First-principles data

compound; symmetry; system; functional; remark; formation energy [eV]
Al4N3P; P-43m; neutral H interstitial, 64-atom cell, from the pure elements; optB86b-vdW; doubtful: it includes the strain energy of another functional's geometry; 0.13
B3Al3P5As; #25; P_Al× defect (next to 4 P), relative to the pure elements, supercell of 24 atoms; DFT-PBE; -; 2.54
Sc4AlN5; C2/m; neutral N vacancy (next to 2 Al and 4 Sc), 30-atom cell, from the pure elements; PET-OMat-S (machine-learned potential); -; 3.41
SiGe5N8; #6; Va_N× defect (site 7 of 8), relative to the pure elements, supercell of 28 atoms; DFT (LDA); doubtful: it includes the strain energy of another functional's geometry; 5.07